DFT results

1. MgBeZnTe3 (space group P3m1), (11-20) surface, 10.6 Å film: r²SCAN E_surf 0.3 J m-2
2. tetragonal SmZn2Al2 (space group #139), (1 0 0) face, 4.1 Å film: SevenNet-l3i5 (machine-learned potential) (remark: not the ground state) E_surf 1.0 J m-2
3. tetragonal La4Ag3Sn (space group #139), (1 0 0) face, 10.8 Å film: GGA-PBEsol E_surf 0.8 J m-2
4. Cd2HgSSe2 (space group Cmc21), (010) surface, 11.0 Å film: Stillinger-Weber (force field) E_surf 0.6 J m-2
5. Mg5ZnO6 (space group P-4m2), (110) surface, 4.0 Å film: HSE E_surf 1.1 J m-2
6. orthorhombic Fe2Co (space group #69), (0 0 1) face, 17.8 Å film: r²SCAN (remark: doubtful: it includes the strain energy of another functional's geometry) E_surf 2.7 J m-2
7. TaPt (space group Cmcm), (110) surface, 10.8 Å film: GGA-PBEsol E_surf 2.4 J m-2
8. WPd12 (space group Im-3), (001) surface, 3.7 Å film: r²SCAN E_surf 1.9 J m-2
9. tetragonal Sc2NiAl (space group #123), (1 1 0) face, 11.3 Å film: SevenNet-0 (machine-learned potential) E_surf 1.2 J m-2
10. Al4AsSb3 (space group P3m1), (11-20) surface, 6.4 Å film: HSE E_surf 0.6 J m-2
11. trigonal Fe7GaAl4 (space group #164), (10-10) face, 3.5 Å film: GGA-PBEsol E_surf 2.5 J m-2
12. tetragonal Co2NiGa3 (space group #123), (1 1 0) face, 3.9 Å film: r2SCAN+rVV10 (remark: doubtful: it includes the strain energy of another functional's geometry) E_surf 1.6 J m-2
13. UOS (space group P4/nmm), (100) surface, 3.7 Å film: PBEsol+SOC E_surf 0.6 J m-2
14. BaSr2Zn (space group P4mm), (110) surface, 11.4 Å film: SCAN+rVV10 (remark: doubtful: it includes the strain energy of another functional's geometry) E_surf 0.5 J m-2
15. tetragonal ScHfTi2Sb2 (space group #107), (1 0 0) face, 9.9 Å film: r²SCAN E_surf 1.6 J m-2
16. cubic ZrAu2Al (space group #225), (1 1 0) face, 4.6 Å film: r2SCAN+SOC E_surf 1.3 J m-2
17. CrTiZrN3 (space group I4mm), (110) surface, 4.3 Å film: r2SCAN+rVV10 (remark: doubtful: it includes the strain energy of another functional's geometry) E_surf 1.6 J m-2
18. SrZn2Al5 (space group Immm), (010) surface, 18.3 Å film: MS-B86bl (remark: doubtful: it includes the strain energy of another functional's geometry) E_surf 0.8 J m-2
19. MnFe3PtNi3 (space group P4mm), (110) surface, 7.3 Å film: WC (remark: doubtful: it includes the strain energy of another functional's geometry) E_surf 2.6 J m-2
20. rhombohedral V6Au (space group #148), (10-10) face, 12.9 Å film: GGA-PBEsol E_surf 2.5 J m-2
21. orthorhombic Pb4SnSe5 (space group #71), (1 0 0) face, 8.6 Å film: r²SCAN E_surf 0.3 J m-2
22. tetragonal ScAgTe2 (space group #113), (0 0 1) face, 9.1 Å film: mBEEF (remark: doubtful: it includes the strain energy of another functional's geometry) E_surf 0.3 J m-2
23. trigonal Sr2RhGa6 (space group #164), (10-10) face, 20.8 Å film: TM (remark: doubtful: it includes the strain energy of another functional's geometry) E_surf 0.8 J m-2
24. monoclinic Mg2Y6C (space group #12), (0 0 1) face, 5.7 Å film: PET-OMat-S (machine-learned potential) E_surf 0.7 J m-2